Simulation summary

the reaction Ir(EtCp)(cod)* → Ir(cyclo[C(CHCH3)CHCHCHCH])(cod)* + H* on Ir(111) precovered with 7.4 O per nm² (1.61 nm² cell, cod: 1,5-cyclooctadiene) was studied in RPBE//rev-vdW-DF2 (remark: includes a transfer of charge that depends on the cell, and is probably overstated; the reactant is unbound in this method, so this means little), where its barrier height from the adsorbed reactant to the transition state equals 1.38 eV.

conversion of the ring species cyclo[C(CHC)CHCCHCHCH]* to cyclo[C(CHC)CCCHCHCH]* with release of H* onto Ru(10-11) was studied in r2SCAN+rVV10//rev-vdW-DF2 (remark: the same calculation in rev-vdW-DF2 missed its lab check), where its barrier height from the adsorbed reactant to the transition state equals 0.63 eV.

Within rev-vdW-DF2, the F-transfer step from adsorbed MoO2F to the Mo(321) surface, MoO2F* → MoO2* + F* (remark: this method missed its lab check) is found to have a barrier height from the adsorbed reactant to the transition state of 0.22 eV.

RhCl* dissociation to Rh* and Cl* on the Rh(111) surface was studied in RPBE//rev-vdW-DF2, where its barrier height from the adsorbed reactant to the transition state equals 0.32 eV.

Within RPBE//rev-vdW-DF2, the dissociation of CH3NCH* into CH2NCH* and H* on N-terminated ε-TaN(10-11) is found to have a barrier height from the adsorbed reactant to the transition state of 1.37 eV.